We ran PBEsol on r2SCAN geometries on one impact of a neutral 25 eV Cl atom on a-SiO$_2$ with 1.4 free OH/nm² (0 K slab, normal-incidence trajectory whose line lies 0.34 Å from O 0.6 Å under the top and 1.46 Å from Si 1.2 Å under the top, taken at the projectile's force maximum) (remark: not checked against measurements; one trajectory, not a mean; a learned potential made the glass) and found that its potential energy (relative to the slab at rest and the projectile far away) is 7.70 eV.

When one impact of a neutral 15 eV Ar atom on bare (100)-oriented TiN surface (normal incidence, aimed at a point 0.1 Å from the middle of the widest gap between the top atoms, trajectory passing 1.40 Å and 1.58 Å from two topmost N atoms, slab at 0 K, at peak force on the projectile) is calculated with RPBE on r2SCAN geometries (remark: not checked against measurements; one trajectory, not a mean), the potential energy (relative to the slab at rest and the projectile far away) is 10.14 eV.

When one impact of a neutral 50 eV Ar atom on Si(111):H (one H per top Si atom) after exchange of 7.8 H per nm² for F (incident along the surface normal, on a trajectory passing 1.72 Å from the F atom 1.6 Å above the top and 1.72 Å from the Si atom at the top, substrate at 0 K, at the moment of maximum force on the projectile) is calculated with PBEsol on r2SCAN geometries (remark: not checked against measurements; one trajectory, not a mean), the potential energy (relative to the slab at rest and the projectile far away) is 23.53 eV.

We ran PBEsol on r2SCAN geometries on one impact of a neutral 50 eV Ar atom on bare m-HfO$_2$($\bar{1}$11) surface (θ = 30°, impact parameters 0.55 Å to Hf at 1.2 Å below the top and 1.68 Å to O at 0.6 Å below the top, T = 0 K, snapshot at maximum force on the projectile) (remark: not checked against measurements; one trajectory, not a mean) and found that its potential energy (relative to the slab at rest and the projectile far away) is 35.92 eV.